Computed values

Formula, System, Functional, Remark, kt2 (electromechanical coupling) [%]
Zn-Mo co-doped wurtzite AlN with 12.5% Zn and 4.17% Mo on the cation sites, "0 GPa, Al40Zn6Mo2N48 quasirandom supercell, single configuration", DFT-PBEsol, "the same calculation in r2SCAN+rVV10 missed its lab check; the gap is narrow, which makes responses unsure", 7.7
wurtzite AlN doped with 4.17% B on the cation sites, "(0001)-oriented film at +1% biaxial strain, single Al46B2N48 special quasirandom structure", DFT (LDA), the same calculation in r2SCAN+rVV10 missed its lab check, 9.9
wurtzite GaN with Sb on 8.33% of the cation sites, "stress-free, one quasi-random Ga44Sb4N48 cell", DFT (r2SCAN), not checked against measurements, 0.0
Zn-Ti co-doped wurtzite AlN with 16.7% Zn and 16.7% Ti on the cation sites, "(0001)-oriented film at 0% biaxial strain, single Al32Zn8Ti8N48 special quasirandom structure", DFT (LDA), the same calculation in r2SCAN+rVV10 missed its lab check, 9.1
wurtzite Al0.75Sc0.25N with La on 8.33% of the cation sites, "(0001) film at -3% biaxial strain, one quasi-random Al32Sc12La4N48 cell", r²SCAN+rVV10, this method missed its lab check, 8.2
wurtzite GaN doped with 8.33% Sc on the cation sites, "(0001)-oriented film at -1% biaxial strain, single Ga44Sc4N48 special quasirandom structure", r²SCAN+rVV10, not checked against measurements, 1.8